TaCo5 (Cmmm) by DFT (PBEsol) -> calculated bandgap energy 0.00 eV
CsRb2ReO4 (I-4), +1.6% biaxial strain in the (001) plane by DFT (PBEsol) (remark: without LO-TO splitting) -> highest Γ-point phonon frequency 841 cm⁻¹
Rb2HOBr (P21/m), -0.5% uniaxial strain along [001] by PET-MAD-S 1.6+D3(BJ) (machine-learned potential) -> volume per atom 25.5 Å³/atom
CaInFeF6 (P3m1) by DFT (PBEsol) -> lowest optical phonon frequency at Γ (imaginary shown as negative) -129.4 cm⁻¹